DFT results

Within PBEsol (partly with r2SCAN force constants) + T-matrix and Boltzmann transport, B(Si) in 3C-silicon carbide [F4̄3m] (N_defect = 1e20 cm^-3, charge state -1, free-carrier scattering omitted) (remark: the same calculation in r2SCAN missed its lab check on dopants that give free carriers; the defect's scattering is probably a little low) is found to have a 300 K lattice thermal conductivity with phonon MFPs boundary-limited to 20 nm of 33.5 W/m·K, a 300 K lattice thermal conductivity with phonon MFPs boundary-limited to 100 nm of 91.8 W/m·K and a 300 K lattice thermal conductivity with phonon MFPs boundary-limited to 1000 nm of 214 W/m·K.